Calculated properties

crystal, symmetry, functional, bulk-to-shear modulus ratio, vl [km/s], sound velocity vT (shear mode) [km/s], mean sound speed [km/s], ΘD [K], amorphous limit of the lattice thermal conductivity [W/mK]
BaSrFe4O8, Cmc21, r2SCAN+U, 2.19, 5.13, 2.73, 3.05, 370, 0.98
zircon-type terbium vanadate, -, r2SCAN, 2.69, 6.14, 3.06, 3.44, 430, 1.2